First-principles data

formula	system	functional	remark	intrinsic coercive field from the path's steepest slope (forward) [MV/cm]	intrinsic coercive field from the path's steepest slope (backward) [MV/cm]
polar orthorhombic (Pca21) Hf0.5Zr0.5O2 with Al on 6.25% of the cation sites and compensating vacancies on 1.56% of the O sites	biaxially strained (+2%) (111) film, single Hf15Zr15Al2O63 SQS, coherent polarization reversal through the tetragonal structure	r2SCAN	the same calculation in r2SCAN+rVV10 missed its lab check; the tetragonal structure is distorted; real films switch at far lower fields	8.4	7.0